Calculated properties

HSE run on α-quartz silica, P_O center, charge +1, spin 1, about C1 symmetry, nucleus: O with 2 Si at 1.60 to 1.63 Å, 3.02 Å from the atom with the most spin (remark: the ground state is unsure) finished: smallest-magnitude principal value of the ¹⁷O hyperfine tensor = -7.79 MHz, oxygen-17 hyperfine interaction tensor eigenvalue with the middle absolute value = -8.33 MHz, ¹⁷O principal hyperfine coupling constant (largest in magnitude) = -16.6 MHz, core correction A1c to the ¹⁷O Fermi-contact hyperfine coupling = 2.19 MHz